{"formula": "CaPtAl (10-10)", "sg": "P-62m", "case": "11.8-Å-thick slab", "xc": "vdW-DF-C09", "remark": "doubtful", "DOS near EF (about ±0.2 eV) [states/eV per atom]": 0.463}
{"formula": "AgCu5", "sg": "Cmmm", "case": "Au_Cu defect (site 2 of 3), on 1 of 30 sublattice sites", "xc": "DFT (r2SCAN)", "DOS near EF (about ±0.4 eV) [states/eV per atom]": 0.281}